DFT results

Zn4SeS3 (#215), Re at the Zn position, alloy with an ordered atomic arrangement by HSE06 -> distance from the Re atom to its nearest neighbour, S (charge +3) 2.23 Å, displacement of the Re atom from the lattice site (charge +3) 0.02 Å, distance from the Re atom to its nearest neighbour, S (charge +2) 2.25 Å, displacement of the Re atom from the lattice site (charge +2) 0.04 Å, distance from the Re atom to its nearest neighbour, S (charge +1) 2.28 Å, displacement of the Re atom from the lattice site (charge +1) 0.02 Å